Simulation summary

| Formula | Space group | Case | Theory | Remark | Theoretical band-gap energy [eV] | experiment |
|---|---|---|---|---|---|---|
| zinc-blende ZnSe | - | -2.4% uniaxial strain along [001], other dimensions held | HSE | - | 2.57 | unstrained ZnSe (F-43m): band gap = 2.7 eV (bulk) |
| tetragonal AgNiRh₂ | I4/mmm, tetragonal | - | GGA-PBE | - | 0.00 | - |
| hexagonal Pt₅Y | P6/mmm, hexagonal | - | revPBE | - | 0.00 | - |
| SiO2 | I41/amd | - | HSE06@PBE | - | 8.30 | SiO2 (amorphous, fused silica): band gap = 8.9 eV |
| pyrite iron disulfide | - | - | GW (G0W0@PBE) | doubtful: the gap is so narrow that the bands may be crossed or inverted | 0.04 | - |
| tetragonal AsCuMg | P4/nmm, tetragonal | on the lattice of NaMgAs | HSE | - | 0.23 | - |
| YTlSe2 | R-3m | - | GW (G0W0@PBEsol) | - | 1.77 | - |
| tetragonal calcium carbide | I4/mmm, tetragonal | - | r²SCAN | - | 1.65 | - |